Computed values

| compound | space group | case | theory | result |
|---|---|---|---|---|
| InAl<sub>2</sub>GaAs<sub>2</sub>P<sub>2</sub> | Cm | - | r2SCAN | calculated density 4.090 g/cm3; average nearest-neighbor distance 2.418 Å; unit cell dimension a 14.91 Å; b lattice parameter 3.992 Å; unit-cell edge length c 6.932 Å; cell angle beta (conventional cell) 117.6 deg |
| C<sub>2</sub>N<sub>4</sub>O<sub>4</sub>S<sub>3</sub> | C2/c | - | rVV10 | lowest optical phonon frequency at Γ (imaginary shown as negative) 40.01 cm⁻¹ |
| B3 aluminum phosphide | - | - | r2SCAN | V/N 20.6 A^3/atom |
| Mg<sub>6</sub>RhPt<sub>5</sub> | Cmmm | -4.5% strain applied along the [010] axis | BEEF-vdW | mean density of states in a window of roughly ±0.4 eV centred on E<sub>F</sub> 0.279 states/eV per atom; energy relative to the unstrained structure 8.175 meV/atom; uniaxial tensile stress (negative in compression) -3.692 GPa |